crystal	space group	theory	result
La2Mg3Ag2	C2/m	r2SCAN meta-GGA	number of 5d electrons per lanthanum atom in filled states 2.6; centre of gravity of the occupied La 5d states with respect to the Fermi energy -1.54 eV; number of 4f electrons per lanthanum atom in filled states 0.1; centre of gravity of the occupied La 4f states with respect to the Fermi energy -1.46 eV; number of 4d electrons per silver atom in filled states 9.8; centre of gravity of the occupied Ag 4d states with respect to the Fermi energy -5.41 eV
η-Nb₃Cr₃C	-	r2SCAN meta-GGA	number of 4d electrons per niobium atom in filled states 4.1; centre of gravity of the occupied Nb 4d states with respect to the Fermi energy -2.55 eV; number of 3d electrons per chromium atom in filled states 5.1; centre of gravity of the occupied Cr 3d states with respect to the Fermi energy -1.92 eV; number of 2p electrons per carbon atom in filled states 3.2; centre of gravity of the occupied C 2p states with respect to the Fermi energy -4.13 eV
CsK₂Sn₂Br₇	No. 44	r2SCAN+rVV10	number of 5p electrons per tin atom in filled states 1.5; number of 4p electrons per bromine atom in filled states 5.5; Br 4p-band center vs. VBM (occupied states) -2.36 eV
Na₄Y₃BiO₈	No. 166	r2SCAN meta-GGA	number of 2p electrons per oxygen atom in filled states 5.1; O 2p-band center vs. VBM (occupied states) -2.44 eV
LiCoCl₃	No. 11	r2SCAN+U+rVV10	number of 3d electrons per cobalt atom in filled states 7.2; Co 3d-band center vs. VBM (occupied states) -2.92 eV; number of 3p electrons per chlorine atom in filled states 5.7; Cl 3p-band center vs. VBM (occupied states) -1.95 eV
RbTlHg₂F₈	No. 10	r2SCAN meta-GGA	number of 5d electrons per mercury atom in filled states 9.8; Hg 5d-band center vs. VBM (occupied states) -3.81 eV; number of 2p electrons per fluorine atom in filled states 5.7; F 2p-band center vs. VBM (occupied states) -2.06 eV
Pa₂Os₂In	No. 127	r2SCAN meta-GGA	number of 5s electrons per indium atom in filled states 1.0; centre of gravity of the occupied In 5s states with respect to the Fermi energy -5.90 eV; number of 5p electrons per indium atom in filled states 1.8; centre of gravity of the occupied In 5p states with respect to the Fermi energy -2.67 eV
C₅H₁₁NO₅	No. 9	r2SCAN+rVV10	number of 2p electrons per nitrogen atom in filled states 3.8; N 2p-band center vs. VBM (occupied states) -6.81 eV
Gd3Pt2Si4	C2/m	r2SCAN meta-GGA	number of 5d electrons per gadolinium atom in filled states 2.1; centre of gravity of the occupied Gd 5d states with respect to the Fermi energy -2.67 eV; number of 4f electrons per gadolinium atom in filled states 7.1; centre of gravity of the occupied Gd 4f states with respect to the Fermi energy -5.26 eV; number of 5d electrons per platinum atom in filled states 8.9; centre of gravity of the occupied Pt 5d states with respect to the Fermi energy -4.01 eV
LaMg3Ga2	Immm	r2SCAN meta-GGA	number of 4p electrons per gallium atom in filled states 3.2; centre of gravity of the occupied Ga 4p states with respect to the Fermi energy -2.07 eV
InHf3F15	R-3c	r2SCAN meta-GGA	number of 2p electrons per fluorine atom in filled states 5.6; F 2p-band center vs. VBM (occupied states) -1.74 eV
C₂₀H₈Br₂O₂	No. 14	r2SCAN+rVV10	number of 4p electrons per bromine atom in filled states 5.0; Br 4p-band center vs. VBM (occupied states) -2.78 eV
Pd₅Pt₂Cu	No. 139	r2SCAN meta-GGA	number of 4d electrons per palladium atom in filled states 9.3; centre of gravity of the occupied Pd 4d states with respect to the Fermi energy -2.67 eV; number of 5d electrons per platinum atom in filled states 9.0; centre of gravity of the occupied Pt 5d states with respect to the Fermi energy -3.03 eV; number of 3d electrons per copper atom in filled states 9.8; centre of gravity of the occupied Cu 3d states with respect to the Fermi energy -1.97 eV
Ti₂Ir₅Si	No. 55	r2SCAN meta-GGA	number of 3d electrons per titanium atom in filled states 2.8; centre of gravity of the occupied Ti 3d states with respect to the Fermi energy -3.42 eV; number of 5d electrons per iridium atom in filled states 8.0; centre of gravity of the occupied Ir 5d states with respect to the Fermi energy -3.77 eV; number of 3p electrons per silicon atom in filled states 2.9; centre of gravity of the occupied Si 3p states with respect to the Fermi energy -5.38 eV
CoRhSb6	C2/m	r2SCAN meta-GGA	number of 3d electrons per cobalt atom in filled states 8.0; Co 3d-band center vs. VBM (occupied states) -2.13 eV; number of 4d electrons per rhodium atom in filled states 8.4; Rh 4d-band center vs. VBM (occupied states) -3.31 eV; number of 5s electrons per antimony atom in filled states 1.7; Sb 5s-band center vs. VBM (occupied states) -9.73 eV
La₂RhZn₃Ga₄	No. 115	r2SCAN meta-GGA	number of 3d electrons per zinc atom in filled states 9.9; centre of gravity of the occupied Zn 3d states with respect to the Fermi energy -7.55 eV; number of 4s electrons per gallium atom in filled states 1.3; centre of gravity of the occupied Ga 4s states with respect to the Fermi energy -6.48 eV; number of 4p electrons per gallium atom in filled states 2.5; centre of gravity of the occupied Ga 4p states with respect to the Fermi energy -2.66 eV